Mg4ZnO5 (R-3m), Sb substituting for Mg (site 2 of 2), 1 in 16 | DFT-PBEsol | a: 3.046 Å | c: 37.08 Å | ⟨d⟩ from the doped site to its 6 NNs: 2.264 Å | ΔV_atom/V_atom: 5.453 %
monoclinic Zn4Se2STe (Pm) | DFT-PBEsol | bulk modulus B: 63 GPa
(11-20) rhombohedral Ga2Al2Sb3As surface (R3m), 4.3 Å thick | DFT-PBE | average nearest-neighbor distance: 2.565 Å | film thickness measured between the outermost atomic centers: 2.866 Å | minimum interatomic distance: 2.434 Å
trigonal Hf3Rh3Si2Ge (P3), arsenic substitutional on silicon (next to 3 Hf and 6 Rh), site fraction 1/6 | DFT-PBEsol | density of states N(E) averaged over approximately E_F ± 0.4 eV: 0.573 states/eV per atom
InGaSTe (Pmn21), (100) surface, 6.1 Å film | MACE-MPA-0+D3(BJ) (machine-learned potential) | surface energy σ: 0.64 J/m²
In2Sb2Te5Se, 2D sheet | DFT-HSE06 | theoretical energy gap: 0.75 eV
monoclinic NaLiC2 (C2) | DFT-PBE | a: 6.532 Å | lattice parameter b: 6.174 Å | c: 9.541 Å
L10 NiPt (P4/mmm), (110) surface, 5.8 Å film | DFT-PBE | average nearest-neighbor distance: 2.599 Å | film thickness measured between the outermost atomic centers: 3.774 Å | minimum interatomic distance: 2.581 Å